Computed values

Si0.5Ge0.5(100)-(2×1):F (one F per dimer atom), etch step (*Ge)(*GeF)(*Si)SiF + H(g) → (*Ge)(*GeF)SiHF + *Si• (H• breaking the Si-Si back bond), at a site with one Si that starts bonded to F at 1.59, Si at 2.35, Ge at 2.39 and Ge at 2.47 Å, whose 2.35 Å bond breaks, 1.22 nm² cell
functional: HSE06-D3(BJ)//r2SCAN+rVV10 with a ωB97M-V cluster correction
remark: not checked against measurements; one random arrangement of the alloy
ΔE (separated reactants → product): -1.13 eV

α-Al2O3 (R-3c), Mg on Al's site next to Zr on Al's site, in its lowest form at each charge
functional: r2SCAN
remark: not checked against measurements
V_rel (q = -1, E_F = VBM): 16.8 Å³
relaxation volume of the defect with charge -1, electron chemical potential at the CBM: 8.8 Å³